First-principles data

spinel MgV2O4 (space group Fd-3m), Hf substituting for Mg, 1 in 4 / r2SCAN (remark: not the ground state) / density of states within about 0.4 eV of the Fermi level 0.292 states/eV per atom / spin polarisation near the Fermi level 99.71 % / net spin moment of the cell 18 μB / largest spin moment on one atom 2.136 μB
Ti2ZrMoC4 (space group R3m), neutral C vacancy (next to 3 Mo and 3 Ti), 32-atom cell / r2SCAN (remark: doubtful: the average over energy may be far from the value at the Fermi level itself, and can even change the other way) / density of states within about 0.4 eV of the Fermi level 0.272 states/eV per atom